DFT results

Compound	Space group	Method	Result
HfNbN2	#187	DFT (PBE)	DOS near EF (about ±0.2 eV) 0.348 states/eV per atom; average Fermi velocity 4.562 10⁵ m/s
In2Ga3B3N8	#6	DFT (r2SCAN)	CBM effective mass 0.30 m_e